Computed values

With scalar-relativistic PBE0, we obtain for an isolated O⁰–Ge⁰ atom pair (lowest potential curve found, separated-atom asymptote set to zero) (remark: not checked against measurements) an interaction energy at a separation of 0.45 Å of 700.2 eV, an interaction energy at a separation of 0.5 Å of 508.9 eV, an interaction energy at a separation of 0.6 Å of 285.0 eV, an interaction energy at a separation of 0.7 Å of 169.5 eV, an interaction energy at a separation of 0.8 Å of 102.7 eV and an interaction energy at a separation of 0.9 Å of 58.83 eV. With scalar-relativistic Hartree-Fock, we obtain for an isolated Fe⁰–Tc⁰ atom pair (lowest potential curve found, separated-atom asymptote set to zero) (remark: not checked against measurements) an interaction energy at a separation of 1.2 Å of 42.49 eV, an interaction energy at a separation of 1.3 Å of 28.42 eV, an interaction energy at a separation of 1.4 Å of 20.38 eV, an interaction energy at a separation of 1.5 Å of 15.14 eV, an interaction energy at a separation of 1.6 Å of 11.41 eV and an interaction energy at a separation of 1.8 Å of 6.388 eV. Calculations on an isolated B⁰–Sr⁰ atom pair (lowest potential curve found, separated-atom asymptote set to zero) with scalar-relativistic PBE0 (remark: not checked against measurements) yield an interaction energy at a separation of 0.9 Å of 68.18 eV, an interaction energy at a separation of 1 Å of 43.41 eV, an interaction energy at a separation of 1.1 Å of 27.88 eV, an interaction energy at a separation of 1.2 Å of 18.24 eV, an interaction energy at a separation of 1.3 Å of 12.24 eV and an interaction energy at a separation of 1.4 Å of 8.403 eV. Calculations on an isolated pair of neutral Br and Bi atoms (lowest electronic state found, relative to the separate atoms) with scalar-relativistic ωB97M-V (remark: not checked against measurements) yield an interaction energy at a separation of 0.8 Å of 672.6 eV, an interaction energy at a separation of 0.9 Å of 416.7 eV and an interaction energy at a separation of 1 Å of 263.7 eV. With scalar-relativistic r2SCAN, we obtain for an isolated pair of neutral C and Y atoms (lowest electronic state found, relative to the separate atoms) (remark: not checked against measurements) an interaction energy at a separation of 0.9 Å of 64.41 eV, an interaction energy at a separation of 1 Å of 37.48 eV, an interaction energy at a separation of 1.1 Å of 21.15 eV, an interaction energy at a separation of 1.2 Å of 11.25 eV, an interaction energy at a separation of 1.3 Å of 5.242 eV and an interaction energy at a separation of 1.4 Å of 1.510 eV. Calculations on an isolated Si⁰–I⁰ atom pair (lowest potential curve found, separated-atom asymptote set to zero) with scalar-relativistic CCSD(T) (remark: not checked against measurements) yield an interaction energy at a separation of 1 Å of 134.1 eV, an interaction energy at a separation of 1.1 Å of 92.02 eV, an interaction energy at a separation of 1.2 Å of 63.81 eV, an interaction energy at a separation of 1.3 Å of 43.88 eV, an interaction energy at a separation of 1.4 Å of 29.47 eV and an interaction energy at a separation of 1.5 Å of 19.08 eV. With scalar-relativistic LDA, we obtain for an isolated pair of neutral P and Hg atoms (lowest electronic state found, relative to the separate atoms) (remark: not checked against measurements) an interaction energy at a separation of 2 Å of 0.462 eV, an interaction energy at a separation of 2.2 Å of -0.194 eV, an interaction energy at a separation of 2.4 Å of -0.425 eV and an interaction energy at a separation of 2.6 Å of -0.492 eV. With scalar-relativistic LDA, we obtain for an isolated He⁰–Tc⁰ atom pair (lowest potential curve found, separated-atom asymptote set to zero) (remark: not checked against measurements) an interaction energy at a separation of 1.3 Å of 3.182 eV, an interaction energy at a separation of 1.4 Å of 1.904 eV, an interaction energy at a separation of 1.5 Å of 1.230 eV, an interaction energy at a separation of 1.6 Å of 0.921 eV, an interaction energy at a separation of 1.8 Å of 0.572 eV and an interaction energy at a separation of 2 Å of 0.312 eV. With scalar-relativistic ωB97M-V, we obtain for an isolated Nb⁰–Os⁰ atom pair (lowest potential curve found, separated-atom asymptote set to zero) (remark: not checked against measurements) an interaction energy at a separation of 0.8 Å of 635.7 eV, an interaction energy at a separation of 0.9 Å of 375.3 eV and an interaction energy at a separation of 1 Å of 222.6 eV. Calculations on an isolated K⁰–Os⁰ atom pair (lowest potential curve found, separated-atom asymptote set to zero) with scalar-relativistic ωB97M-V (remark: not checked against measurements) yield an interaction energy at a separation of 0.7 Å of 629.3 eV, an interaction energy at a separation of 0.8 Å of 374.8 eV and an interaction energy at a separation of 0.9 Å of 227.5 eV. With scalar-relativistic LDA, we obtain for an isolated pair of neutral Ar and Pd atoms (lowest electronic state found, relative to the separate atoms) (remark: not checked against measurements) an interaction energy at a separation of 2 Å of -0.007 eV, an interaction energy at a separation of 2.2 Å of -0.482 eV and an interaction energy at a separation of 2.4 Å of -0.517 eV. With scalar-relativistic CCSD(T), we obtain for an isolated Ba⁰–Lu⁰ atom pair (lowest potential curve found, separated-atom asymptote set to zero) (remark: not checked against measurements; less sure, as one determinant describes the pair poorly) an interaction energy at a separation of 2 Å of 7.620 eV and an interaction energy at a separation of 2.8 Å of 0.206 eV.